Calculated properties

| crystal | functional | shortest adsorbate-to-substrate B–Ru bond distance [Å] | shortest adsorbate-to-substrate H–Ru bond distance [Å] | shortest adsorbate-to-substrate O–Ru bond distance [Å] | shortest adsorbate-to-substrate C–Ru bond distance [Å] | longest B–H bond in the adsorbed species [Å] | B-O bond length of the adsorbed species [Å] |
|---|---|---|---|---|---|---|---|
| BH2OC(CF3)(CHC(CF3)(O)) on Ru(0001) | rev-vdW-DF2 | 2.12 | 1.74 | 2.02 | 2.19 | 1.37 | 1.42 |